crystal	symmetry	method	total magnetic moment per atom [μB per atom]
NiRh4Bi5	P63/mmc, #194	r2SCAN+rVV10	0.00
CuScAlO4	P2/c, #13	r²SCAN	0.00
TiMoC2	P63/mmc, #194	r²SCAN	0.00
BiAlRuTe5	Pnma	r2SCAN+rVV10	0.00